Simulation summary

[r2SCAN] Co solute at the (10-12)[1-210] symmetrical tilt grain boundary in hcp Ru, solute at the most compressed Ru site of the GB, 1 atom per 0.69 nm² (remark: this method missed its lab check): E_seg relative to a substitutional site in bulk Ru (negative if bound) = -0.55 eV